{"formula": "Ru(EtCp)2 adsorbed on fluorinated wurtzite ZnO(10-10), with 11.9 F per nm²", "case": "adsorbed without dissociation, 0.50/nm²", "xc": "r²SCAN+rVV10", "remark": "the surface is metastable, as it has a lower form; a bond of the surface opens", "shortest Ru(adsorbate)-Zn(surface) bond length [Å]": 2.56, "largest change in ruthenium-carbon bond length on adsorption [Å]": 0.056}